When the gas-phase ion-pair formation e⁻ + BF3(NHMe2) → BF3⁻ + HNMe2⁺ + e⁻ is calculated with B2GP-PLYP-D3(BJ)//ωB97X-D3(BJ) (remark: not checked against measurements), the minimum energy thermochemically required for the reaction at 0 K is 9.94 eV.
When the 180° domain wall on (010) in polar orthorhombic (Pca21) ZrO2 (with the tetragonal pattern kept and the polar layers in register, strained across the polar axis by +1.5% along a and 0% along b) is calculated with r2SCAN (remark: not checked against measurements), the σ_DW is 270.3 mJ/m², the wall-migration barrier for the entire wall advancing one step, each O staying in its own cation tetrahedron is 21.0 mJ/m² and the polarisation jump ΔP across the wall, oxygen not leaving its cation tetrahedron is 95.9 μC/cm².
We ran r2SCAN on F at a vacancy trap on the Pt sublattice of PtAl2 (Fm-3m) (remark: not checked against measurements; a lower, broken-up form of the interstitial isn't counted) and found that its log₁₀ c_v for 50% F trapping at 100 °C (c_v in vacancies per host atom) is -32.8, its log₁₀ c_v for 50% F trapping at 400 °C (c_v in vacancies per host atom) is -18.4 and its log₁₀ c_v for 50% F trapping at 800 °C (c_v in vacancies per host atom) is -11.7.
When Co/Si-terminated CoSi(100) with one Co atom 0.9 Å below the surface replaced by Zn (Zn moves off-site on relaxation) is calculated with BEEF-vdW on rescaled rev-vdW-DF2 geometries (remark: the same calculation in rev-vdW-DF2 missed its lab check on pure metals; the clean slab may be magnetic), the incorporation energy of Zn in place of Co with respect to crystalline Zn and ferromagnetic crystalline Co is 0.98 eV.
We ran transition-state theory with Eckart tunneling on PW6B95-D3(BJ)//ωB97X-D3(BJ) on the gas-phase abstraction Ru(PhEt)(chd) + CH3 → Ru(cyclo[CH2CHCHCHCHCH])(PhEt) + CH4 (PhEt: ethylbenzene, chd: 1,3-cyclohexadiene) (remark: not checked against measurements) and found that its log10 of the high-pressure-limit rate constant (cm³ molecule⁻¹ s⁻¹) at 100 °C is -16.3, its log10 of the high-pressure-limit rate constant (cm³ molecule⁻¹ s⁻¹) at 200 °C is -15.8, its log10 of the high-pressure-limit rate constant (cm³ molecule⁻¹ s⁻¹) at 300 °C is -15.4 and its log10 of the high-pressure-limit rate constant (cm³ molecule⁻¹ s⁻¹) at 400 °C is -15.1.
We ran HSE06 on r2SCAN geometries on an O atom (bonded to 2 In and 1 Ga; 3.24 Å from the defect) at interstitial H (charge -1; as H on metal; nearest metals Ga at 1.6 Å, Zn at 2.4 Å, In at 2.7 Å, In at 3.3 Å and In at 3.3 Å) in In-Ga-Zn oxide (amorphous, 2:1:1 metal atomic ratio) (remark: such values missed their lab check; a learned potential made the glass; usually not the lowest form at this charge) and found that its electric quadrupole coupling constant C_Q of the O-17 nucleus is 5.18 MHz.
We ran PBE0-D3(BJ)/SMD//B3LYP-D4 on the conversion of Hf(OH)3(OHf(OH)3) and H2O into 2 Hf(OH)4 in water (in pure water, 1 M undissociated molecules, continuum solvation only) (remark: checked against only a few measurements) and found that its free-energy change ΔG from reactants to products at 25 °C is 6.4 kJ/mol.
When Si at an interstitial site in InP (at the chemical-potential limit giving the lowest formation energy, Δμ(Si) = 0 eV (elemental reference)) is calculated with r2SCAN+rVV10 with HSE06 band edges (remark: a lower state may be missing; the guest may have taken a host atom's site; not checked against measurements), the energy of formation for net charge 0 with the electron chemical potential at the VBM is 3.92 eV.
When a freestanding (111) thin film (t = 1.74 nm) of CoSi2 (Fm-3m) (17 atomic planes, both surfaces truncated at the Si plane 1.53 Å above the next Si plane, current in the [1-21] direction at 300 K) is calculated with PBEsol on rescaled r2SCAN geometries (remark: not checked against measurements), the ballistic conductance per unit width at E − E_F = -0.2 eV is 18.1 G₀/nm, the ballistic conductance per unit width at E − E_F = -0.1 eV is 16.9 G₀/nm, the ballistic conductance per unit width at E − E_F = +0.1 eV is 16.5 G₀/nm and the ballistic conductance per unit width at E − E_F = +0.2 eV is 15.6 G₀/nm.
We ran PBEsol on t-HfO2:Sc (P42/nmc) with 6.25% Sc on the cation sublattice and 1.56% charge-compensating V_O on the O sublattice (coherent with the (001) plane of the polar phase at -3% biaxial strain, in its own most stable orientation, one SQS supercell (Hf30Sc2O63)) (remark: the same calculation in r2SCAN+rVV10 missed its lab check) and found that its mean static dielectric constant at fixed strain is 47.8, its total (electronic + ionic) out-of-plane dielectric constant at fixed strain, with the fourfold axis normal to the film is 18.7, its smallest principal static relative permittivity, strain-clamped is 18.7, its intermediate principal value of the clamped static dielectric tensor is 55.4 and its largest principal static dielectric constant at fixed strain is 69.3.
We ran binary-encounter-Bethe (BEB) theory on Hartree-Fock orbitals with an ωB97M-V threshold on gaseous BeBr2 (name: beryllium dibromide) (remark: not checked against measurements) and found that its electron-impact ionization rate constant (Maxwellian EEDF, T_e = 2 eV) is 2.4e-16 m³/s, its electron-impact ionization rate constant (Maxwellian EEDF, T_e = 3 eV) is 2.2e-15 m³/s, its electron-impact ionization rate constant (Maxwellian EEDF, T_e = 5 eV) is 1.5e-14 m³/s and its electron-impact ionization rate constant (Maxwellian EEDF, T_e = 10 eV) is 7.6e-14 m³/s.
When an O atom (bonded to 3 Ga; 3.27 Å from the defect) at an O vacancy (charge 0; the missing O was bonded to 3 Ga; nearest metals Ga at 1.6 Å, Ga at 1.6 Å, Ga at 2.3 Å, Ga at 3.3 Å and Ga at 3.7 Å) in non-crystalline Ga-Zn oxide of metal composition Ga:Zn = 5:1 is calculated with r2SCAN (remark: not checked against measurements; a learned potential made the glass; with the core hole its sign may differ), the initial-state oxygen 1s core-electron binding energy minus its mean value in the film without defects is 0.31 eV and the initial-state O 1s core-level binding energy shift relative to the same atom in the defect-free structure is -0.06 eV.
We ran scalar-relativistic r2SCAN on an isolated pair of neutral W and Os atoms (lowest electronic state found, spin-unrestricted) and found that its difference between the numbers of majority- and minority-spin electrons at 0.45 Å is 2, its difference between the numbers of majority- and minority-spin electrons at 0.5 Å is 0.00, its difference between the numbers of majority- and minority-spin electrons at 0.6 Å is 2, its difference between the numbers of majority- and minority-spin electrons at 0.7 Å is 4, its difference between the numbers of majority- and minority-spin electrons at 0.8 Å is 4 and its difference between the numbers of majority- and minority-spin electrons at 1.2 Å is 2.
We ran PBEsol with spin–orbit coupling + Landauer transport on B at the Σ5 (210)[001] symmetric tilt grain boundary in fcc Ir (interstitial occupancy, solute areal density of 3.03×10¹⁴ cm⁻²) (remark: the same calculation in r2SCAN missed its lab check on pure metals' clean boundaries; may not be converged) and found that its additional specific resistance due to the solute is 0.029 fΩ m², its specific resistance (resistance × area) is 0.525 fΩ m², its average reflection probability R is 50.7 % and its ballistic Landauer conductance per unit area is 0.9649 ×10¹⁵ S/m².
We ran r2SCAN + Boltzmann transport with a constant mean free path on Heusler ScNi2In (structure optimized with r2SCAN) (remark: not checked against measurements) and found that its three-axis-averaged transverse orbital Δρ/ρ(0) at Bℓ = 100 T nm (ℓ the mean free path) is 0.82 %, its three-axis-averaged transverse orbital Δρ/ρ(0) at Bℓ = 1000 T nm (ℓ the mean free path) is 26 %, its orbital contribution to the longitudinal magnetoresistance at Bλ = 100 T nm, averaged over x, y and z is 0.27 % and its orbital contribution to the longitudinal magnetoresistance at Bλ = 1000 T nm, averaged over x, y and z is 7.5 %.
When Ru on Co's site at the prismatic ⟨a⟩ edge dislocation in Co (P63/mmc) (Burgers vector 1/3⟨11-20⟩, line along [0001], glide plane (1-100), one defect per 8.2 Å of line) is calculated with r2SCAN on RPBE geometries (remark: this method missed its lab check in other metals; this method wrongly puts fcc cobalt below hcp), the defect–dislocation interaction energy, with attraction counted as positive is 0.59 eV.
When Ru(acac)2(CO) adsorbed on Al-terminated RuAl(100) (acac: acetylacetonate) is calculated with rev-vdW-DF2 (remark: this method missed its lab check; some starts fell apart, so it may be short-lived), the formation energy w.r.t. Ru(s) + CH4(g) + H2O(g) + H2(g) is 7.46 eV.
We ran PW6B95-D3(BJ)//ωB97X-D3(BJ) on the complex of CoH(CO)3 with AlH2(CH2CHCH2) formed when Co(CH2CHCH2)(CO)3 and AlH3 exchange ligands in the gas phase (2S+1 = 1) (remark: not checked against measurements) and found that its relative enthalpy ΔH at 298 K (isolated reactants taken as zero) is -98.1 kJ/mol.
We ran optB88-vdW//r2SCAN+rVV10 on the reaction Hf(NMe2)4 → Hf(NMe2)3* + NMe2* (Hf(NMe2)4 = tetrakis(dimethylamido)hafnium) at a full inhibitor layer of methanethiol (bound by MeSH → CH3S* + ½ H2; 6.3 per nm²) on bare (0001) face of ruthenium (lateral cell area: 1.57 nm²) (remark: not checked against measurements; an unconfirmed saddle; the inhibitors move aside, over an unknown barrier) and found that its E_TS − E(separated reactants) is 1.65 eV, its transition-state energy relative to the adsorbed state is 2.50 eV and its ΔE_TS, inhibited minus uninhibited surface, each at its best site is 4.21 eV.
We ran HISS + transition-state theory with r2SCAN prefactors on H_i defect in amorphous In-Ga-Zn oxide, cation ratio In:Ga:Zn = 1:2:1 (realization no. 8 of the 171-atom cell) (remark: a learned potential made the glass; the activation energy is too high, to judge by measurements; the highest saddle's energy is only estimated) and found that its log D (base 10, D in cm²/s) at 100 °C with E_F pinned at the CBM and trapping in the -1 charge state is -28.4, its log D (base 10, D in cm²/s) at 200 °C with E_F pinned at the CBM and trapping in the -1 charge state is -22.6, its log D (base 10, D in cm²/s) at 300 °C with E_F pinned at the CBM and trapping in the -1 charge state is -18.7 and its log D (base 10, D in cm²/s) at 400 °C with E_F pinned at the CBM and trapping in the -1 charge state is -16.0.
When conversion of the ring species cyclo[C(CCH3)CHCHCHCH]* to cyclo[C(CCH3)CCHCHCH]* with release of H* onto Al/Ni-terminated NiAl(110) is calculated with optB88-vdW//rev-vdW-DF2 (remark: not checked against measurements), the ΔE_r (each adsorbed species calculated separately) is 0.01 eV.
When a Ni atom (bonded to 8 C) of intact adsorbed NiCp2 on clean NiSi(010) (Pnma setting, b the shortest axis) (at a coverage of 0.89/nm²) is calculated with r2SCAN ΔSCF on r2SCAN+rVV10 geometries (remark: its lab check passed, but had no case like this; the thin slab distorts; the surface is metastable, as it has a lower form; partly dissociated, with a bond stretched by over 18%; less sure for a transition metal in a compound), the Ni 2p3/2 core-level shift excluding final-state screening, relative to the same line of the substrate is -0.98 eV.
We ran rev-vdW-DF2//r2SCAN+rVV10 on the reaction HCl(g) → Cl(surface) + 1/2 H2(g) on Cl-covered Ag(111) at a coverage of 20.8 Cl atoms/nm², starting from the clean surface (lateral cell area of 0.86 nm²) (remark: r2SCAN+rVV10 missed its lab check; a rebuilt layer, which a real surface needn't reach) and found that its ΔE_r averaged over coverage from 0 to this value is -0.27 eV.
When a Zn atom (bonded to 4 O; 3.27 Å from the defect) at interstitial H (charge -1; as H on metal; nearest metals Zn at 1.6 Å, Zn at 1.7 Å, Zn at 2.9 Å, In at 2.9 Å and Ga at 3.0 Å) in In-Ga-Zn oxide (amorphous, 5:1:3 metal atomic ratio) is calculated with HSE06 on r2SCAN geometries (remark: such values missed their lab check; a learned potential made the glass; usually not the lowest form at this charge), the ⁶⁷Zn NQCC (C_Q) is 27.6 MHz.